| formula | symmetry | system | functional | result |
|---|---|---|---|---|
| NbMo2 | P-3m1 | - | SevenNet-0 (machine-learned potential) | arithmetic mean of the Voigt and Reuss shear moduli 43.78 GPa; VRH Young's modulus 123.7 GPa; elastic stiffness constant C$_{11}$ 299.3 GPa; elastic stiffness constant C$_{12}$ 215.2 GPa; elastic stiffness constant C$_{13}$ 195.3 GPa; elastic stiffness constant C$_{33}$ 314.9 GPa |
| BaAg$_2$SbAs | P4/mmm | 2/2 SL | MACE-MPA-0 (machine-learned potential) | mean atomic volume 26.0 Å3/atom |
| MnSeTe | - | nanosheet, parallel-stacked bilayer, Se on top of Te | hybrid DFT (HSE06) | theoretical E$_g$ 0.00 eV |
| IrCd2Sn2 | Aea2 | 1 + 1 superlattice | DFT-PBEsol | mass per unit volume 9.475 g/cm³; ⟨d$_{NN}$⟩ 2.720 Å; unit cell dimension a 6.290 Å; b-axis length 6.266 Å; cell parameter along the c axis 11.64 Å; mean interatomic distance between tin and its 9 nearest neighbouring atoms 3.066 Å |